First-principles data

Sb8Se3S9 [P-1, no. 2]; hybrid DFT (HSE06); calculated least direct gap: 1.81 eV
Ba2La3Si3O12F [P6_3/m, no. 176]; hybrid DFT (HSE06); calculated least direct gap: 6.68 eV
Ag3PTe4 [Pmn2_1, no. 31]; hybrid DFT (HSE06); calculated least direct gap: 0.64 eV
Cd3BeSe4 [P-43m, no. 215]; hybrid DFT (HSE06); calculated least direct gap: 2.07 eV; calculated band gap with spin-orbit coupling: 1.94 eV; density: 5.40 g/cm³; energy above competing phases: 46 meV/atom
LiTaO3 [Pnma]; r2SCANh; calculated least direct gap: 4.07 eV; calculated band gap with spin-orbit coupling: 4.07 eV; density: 7.79 g/cm³; energy above competing phases: 113 meV/atom [expt.: LiTaO3 (R3c): smallest direct gap 4.9 eV (298 K), band gap 4.7 eV, density 7.454 g/cm³]
HgGeS [P2_1/m, no. 11]; hybrid DFT (HSE06); calculated least direct gap: 1.57 eV; calculated band gap with spin-orbit coupling: 0.42 eV
PrTeCl [P4/nmm, no. 129]; hybrid DFT (HSE06) (remark: 4f levels left out); calculated least direct gap: 1.01 eV
Sr4Cu2O7 [P21/c]; DFT (r2SCAN); calculated least direct gap: 1.22 eV
lanthanum dititanate [P2_1, no. 4]; hybrid DFT (HSE06); calculated least direct gap: 4.50 eV; calculated band gap with spin-orbit coupling: 4.48 eV [expt.: optical gap 4.0 eV]
ScSb3Te6 [R-3m]; r2SCAN+rVV10; calculated least direct gap: 0.80 eV
Hf3SnO8 [P1]; HSEsol; calculated least direct gap: 5.38 eV; density: 9.50 g/cm³; energy above competing phases: 36 meV/atom
Mg2SeS [P-4m2, no. 115]; hybrid DFT (HSE06); calculated least direct gap: 3.81 eV; calculated band gap with spin-orbit coupling: 3.70 eV; density: 2.71 g/cm³; energy above competing phases: 22 meV/atom